Calculated properties

According to DFT (r2SCAN), an O atom (bonded to 1 In and 2 Ga at 1.84 to 2.19 Å) in amorphous 3:2:1 indium-gallium-zinc oxide (no defects, quench #6) (remark: such values missed their lab check; a learned potential made the glass) has a quadrupole coupling C_Q of ¹⁷O of 5.21 MHz and a field-gradient asymmetry η of 0.74.

According to DFT (r2SCAN), an O atom (bonded to 2 Ga and 1 Zn at 1.81 to 2.03 Å) in amorphous Ga-Zn oxide (Ga:Zn = 2:1) (defect-free, quenched sample 4) (remark: such values missed their lab check; a learned potential made the glass) has a quadrupole coupling C_Q of ¹⁷O of 4.94 MHz and a field-gradient asymmetry η of 0.63.

According to HSE06 on r2SCAN geometries, an O atom (bonded to 2 In and 2 Zn at 1.97 to 2.26 Å) in amorphous 2:1:3 indium-gallium-zinc oxide (no defects, quench #5) (remark: such values missed their lab check; a learned potential made the glass) has a quadrupole coupling C_Q of ¹⁷O of 2.30 MHz.

According to DFT (r2SCAN), an O atom (bonded to 3 Ga at 1.88 to 1.95 Å) (the lower in coupling of 2 such) in indium gallium oxide (amorphous, 1 In per 5 Ga) (no defects, quench #8) (remark: such values missed their lab check; a learned potential made the glass) has a quadrupole coupling C_Q of ¹⁷O of 4.61 MHz and a field-gradient asymmetry η of 0.13.

At the DFT (r2SCAN) level, an O atom (bonded to 1 In and 2 Ga; 3.64 Å from the defect) at interstitial H (charge -1; as H on metal; nearest metals Ga at 1.8 Å, In at 1.9 Å, Zn at 3.0 Å, In at 3.4 Å and In at 3.4 Å) in amorphous 3:1:1 indium-gallium-zinc oxide (remark: such values missed their lab check; a learned potential made the glass; usually not the lowest form at this charge) shows a quadrupole coupling C_Q of ¹⁷O of 4.74 MHz and a field-gradient asymmetry η of 0.76.

According to HSE06 on r2SCAN geometries, an O atom (bonded to 1 In and 2 Ga; 3.55 Å from the defect) at an O vacancy (charge +2; the missing O was bonded to 3 In and 1 Ga; nearest metals In at 2.4 Å, In at 2.5 Å, Ga at 2.7 Å, In at 2.7 Å and Ga at 3.2 Å) in indium gallium oxide (amorphous, 1 In per 1 Ga) (remark: such values missed their lab check; a learned potential made the glass; the structure isn't a minimum in HSE06) has a quadrupole coupling C_Q of ¹⁷O of 5.29 MHz.

At the HSE06 on r2SCAN geometries level, an O atom (bonded to 2 In and 2 Ga at 1.88 to 2.30 Å) in amorphous 1:2:1 indium-gallium-zinc oxide (no defects, quench #7) (remark: such values missed their lab check; a learned potential made the glass) shows a quadrupole coupling C_Q of ¹⁷O of -2.92 MHz.

At the DFT (r2SCAN) level, an O atom (bonded to 4 Zn; 3.15 Å from the defect) at an O vacancy holding one H (charge -1; as H on metal; the missing O was bonded to 4 Zn; nearest metals Zn at 1.6 Å, Zn at 1.8 Å, Zn at 2.1 Å, Zn at 2.3 Å and Zn at 3.1 Å) in gallium zinc oxide (amorphous, 1 Ga per 5 Zn) (remark: such values missed their lab check; a learned potential made the glass; it may ionize in a larger cell; metals trap two of the electrons, and in HSE06 such forms are almost never as stable as charge +1) shows a quadrupole coupling C_Q of ¹⁷O of -2.57 MHz and a field-gradient asymmetry η of 0.56.

At the LAK on r2SCAN geometries level, an O atom (bonded to 3 Ga; 2.91 Å from the defect) at an O vacancy holding one H (charge -1; as H on metal; the missing O was bonded to 3 Ga; nearest metals Ga at 1.9 Å, Ga at 1.9 Å, Ga at 2.0 Å, Ga at 2.6 Å and Ga at 3.2 Å) in amorphous Ga2O3 (remark: such values missed their lab check; a learned potential made the glass; metals trap two of the electrons) shows a quadrupole coupling C_Q of ¹⁷O of 6.44 MHz.

According to HSE06 on r2SCAN geometries, an O atom (bonded to 1 In and 2 Ga at 1.83 to 2.23 Å) in amorphous 1:4:1 indium-gallium-zinc oxide (no defects, quench #8) (remark: such values missed their lab check; a learned potential made the glass) has a quadrupole coupling C_Q of ¹⁷O of 5.82 MHz.

According to DFT (r2SCAN), an O atom (bonded to 4 In at 2.13 to 2.32 Å) in amorphous In-Zn oxide (In:Zn = 5:1) (defect-free, quenched sample 5) (remark: such values missed their lab check; a learned potential made the glass) has a quadrupole coupling C_Q of ¹⁷O of -3.38 MHz and a field-gradient asymmetry η of 0.70.

According to HSE06 on r2SCAN geometries, an O atom (bonded to 1 Ga and 2 Zn; to 1 In, 1 Ga and 1 Zn without the defect; 2.75 Å from the defect) at an O vacancy holding one H (charge -1; as H on metal; the missing O was bonded to 2 In and 2 Zn; nearest metals Zn at 1.8 Å, In at 1.9 Å, In at 1.9 Å, Zn at 2.5 Å and Zn at 3.1 Å) in amorphous 5:1:6 indium-gallium-zinc oxide (remark: such values missed their lab check; a learned potential made the glass; the structure isn't a minimum in HSE06; metals trap two of the electrons, and in HSE06 such forms are almost never as stable as charge +1) has a quadrupole coupling C_Q of ¹⁷O of 2.60 MHz.

At the DFT (r2SCAN) level, an O atom (bonded to 2 In and 2 Zn at 1.98 to 2.26 Å) in amorphous In-Zn oxide (In:Zn = 2:1) (defect-free, quenched sample 6) (remark: such values missed their lab check; a learned potential made the glass) shows a quadrupole coupling C_Q of ¹⁷O of -3.49 MHz and a field-gradient asymmetry η of 0.39.

At the LAK on r2SCAN geometries level, an O atom (bonded to 2 In and 1 Ga; 2.77 Å from the defect) at an O vacancy holding one H (charge -1; as H on metal; the missing O was bonded to 2 In and 1 Ga; nearest metals Ga at 1.6 Å, In at 2.4 Å, In at 2.5 Å, Ga at 3.2 Å and Ga at 3.4 Å) in indium gallium oxide (amorphous, 1 In per 2 Ga) (remark: such values missed their lab check; a learned potential made the glass; metals trap two of the electrons, and in HSE06 such forms are almost never as stable as charge +1; includes a lasting rearrangement of the glass) shows a quadrupole coupling C_Q of ¹⁷O of 4.77 MHz.

At the DFT (r2SCAN) level, an O atom (bonded to 1 Ga and 3 Zn; 3.71 Å from the defect) at an O vacancy (charge 0; the missing O was bonded to 1 Ga and 2 Zn; nearest metals Zn at 1.3 Å, Ga at 1.6 Å, Ga at 2.8 Å, Zn at 2.9 Å and Zn at 3.4 Å) in amorphous 1:3:6 indium-gallium-zinc oxide (remark: such values missed their lab check; a learned potential made the glass) shows a quadrupole coupling C_Q of ¹⁷O of 5.72 MHz and a field-gradient asymmetry η of 0.57.

According to HSE06 on r2SCAN geometries, an O atom (bonded to 1 Ga and 2 Zn; 2.80 Å from the defect) at an O vacancy with one H 2.1 Å away (charge -1; as H on metal; the missing O was bonded to 1 Ga and 2 Zn; the metals nearest to the vacant site are Zn at 1.4 Å, Ga at 1.6 Å, Zn at 2.8 Å, Zn at 3.4 Å and Zn at 3.6 Å) in amorphous InGaZnO4 (remark: such values missed their lab check; a learned potential made the glass; metals trap two of the electrons, and in HSE06 such forms are almost never as stable as charge +1) has a quadrupole coupling C_Q of ¹⁷O of -4.07 MHz.

At the LAK on r2SCAN geometries level, an O atom (bonded to 1 In and 3 Zn; 3.51 Å from the defect) at an O vacancy holding two H (charge +2; as one H on metal and a hydroxyl; the missing O was bonded to 2 In and 2 Zn; nearest metals Zn at 1.9 Å, Zn at 1.9 Å, In at 2.6 Å, In at 2.9 Å and Zn at 3.3 Å) in indium zinc oxide (amorphous, 1 In per 5 Zn) (remark: such values missed their lab check; a learned potential made the glass; the sign means little, as η is near 1) shows a quadrupole coupling C_Q of ¹⁷O of 2.43 MHz.

At the LAK on r2SCAN geometries level, an O atom (bonded to 1 In, 1 Ga and 2 Zn; 2.49 Å from the defect) at an O vacancy holding one H (charge -1; as H on metal; the missing O was bonded to 3 In; nearest metals In at 1.9 Å, In at 2.2 Å, In at 2.2 Å, Zn at 3.5 Å and Zn at 3.5 Å) in amorphous 3:1:2 indium-gallium-zinc oxide (remark: such values missed their lab check; a learned potential made the glass; it may ionize in a larger cell; metals trap two of the electrons, and in HSE06 such forms are almost never as stable as charge +1; includes a lasting rearrangement of the glass) shows a quadrupole coupling C_Q of ¹⁷O of 4.03 MHz.

At the HSE06 on r2SCAN geometries level, an O atom (bonded to 3 Ga at 1.82 to 1.95 Å) (the lower in coupling of 2 such) in gallium zinc oxide (amorphous, 5 Ga per 1 Zn) (no defects, quench #3) (remark: such values missed their lab check; a learned potential made the glass) shows a quadrupole coupling C_Q of ¹⁷O of 5.83 MHz.

At the LAK on r2SCAN geometries level, an O atom (bonded to 3 In; 3.02 Å from the defect) at interstitial H (charge +1; as a hydroxyl; nearest metals Zn at 2.5 Å, In at 2.8 Å, In at 2.9 Å, In at 2.9 Å and In at 3.0 Å) in amorphous 10:1:1 indium-gallium-zinc oxide (remark: such values missed their lab check; a learned potential made the glass) shows a quadrupole coupling C_Q of ¹⁷O of 3.16 MHz.

According to DFT (r2SCAN), an O atom (bonded to 1 In and 3 Zn; 2.49 Å from the defect) at an O vacancy holding one H (charge -1; as H on metal; the missing O was bonded to 2 In and 2 Zn; nearest metals Zn at 1.9 Å, In at 1.9 Å, Zn at 2.1 Å, In at 2.4 Å and Zn at 2.7 Å) in indium zinc oxide (amorphous, 1 In per 3 Zn) (remark: such values missed their lab check; a learned potential made the glass; it may ionize in a larger cell; metals trap two of the electrons, and in HSE06 such forms are almost never as stable as charge +1; the sign means little, as η is near 1) has a quadrupole coupling C_Q of ¹⁷O of 1.04 MHz and a field-gradient asymmetry η of 0.90.

According to DFT (r2SCAN), an O atom (bonded to 2 In and 2 Zn; 3.95 Å from the defect) at an O vacancy holding one H (charge -1; as H on metal; the missing O was bonded to 3 In; nearest metals In at 1.4 Å, In at 2.2 Å, In at 2.6 Å, In at 3.6 Å and Ga at 3.8 Å) in amorphous 4:1:1 indium-gallium-zinc oxide (remark: such values missed their lab check; a learned potential made the glass; metals trap two of the electrons, and in HSE06 such forms are almost never as stable as charge +1; includes a lasting rearrangement of the glass) has a quadrupole coupling C_Q of ¹⁷O of 3.79 MHz and a field-gradient asymmetry η of 0.48.

According to HSE06 on r2SCAN geometries, an O atom (bonded to 2 Ga and 1 Zn at 1.80 to 2.14 Å) in amorphous In-Ga-Zn oxide (In:Ga:Zn = 2:3:1) (defect-free, quenched sample 7) (remark: such values missed their lab check; a learned potential made the glass) has a quadrupole coupling C_Q of ¹⁷O of -3.78 MHz.

According to LAK on r2SCAN geometries, an O atom (bonded to 2 In, 1 Ga and 1 Zn; 3.84 Å from the defect) at an O vacancy holding one H (charge +1; as H on metal; the missing O was bonded to 2 In and 1 Zn; nearest metals In at 2.1 Å, Zn at 2.5 Å, Zn at 2.6 Å, In at 2.7 Å and Zn at 3.2 Å) in amorphous 2:1:2 indium-gallium-zinc oxide (remark: such values missed their lab check; a learned potential made the glass) has a quadrupole coupling C_Q of ¹⁷O of -1.46 MHz.

According to HSE06 on r2SCAN geometries, an O atom (bonded to 4 In; 3.55 Å from the defect) at an O vacancy with one H 2.3 Å away (charge -1; as H on metal; the missing O was bonded to 1 In and 2 Ga; the metals nearest to the vacant site are Ga at 1.7 Å, In at 1.7 Å, Ga at 2.2 Å, Zn at 3.2 Å and In at 3.2 Å) in amorphous 2:1:1 indium-gallium-zinc oxide (remark: such values missed their lab check; a learned potential made the glass; it may ionize in a larger cell; metals trap two of the electrons, and in HSE06 such forms are almost never as stable as charge +1) has a quadrupole coupling C_Q of ¹⁷O of -2.67 MHz.

According to LAK on r2SCAN geometries, an O atom (bonded to 4 Zn; 3.16 Å from the defect) at interstitial H (charge -1; as H on metal; nearest metals In at 1.8 Å, In at 2.7 Å, Zn at 2.9 Å, In at 2.9 Å and Zn at 3.5 Å) in indium zinc oxide (amorphous, 1 In per 1 Zn) (remark: such values missed their lab check; a learned potential made the glass; the structure isn't a minimum in HSE06; usually not the lowest form at this charge; the sign means little, as η is near 1) has a quadrupole coupling C_Q of ¹⁷O of 2.15 MHz.

At the DFT (r2SCAN) level, an O atom (bonded to 2 Ga and 1 Zn; 3.59 Å from the defect) at interstitial H (charge -1; as a hydroxyl; nearest metals Zn at 2.4 Å, Ga at 2.5 Å, Ga at 2.6 Å, Zn at 2.7 Å and Ga at 3.0 Å) in gallium zinc oxide (amorphous, 1 Ga per 1 Zn) (remark: such values missed their lab check; a learned potential made the glass; metals trap two of the electrons; includes a lasting rearrangement of the glass) shows a quadrupole coupling C_Q of ¹⁷O of 5.09 MHz and a field-gradient asymmetry η of 0.30.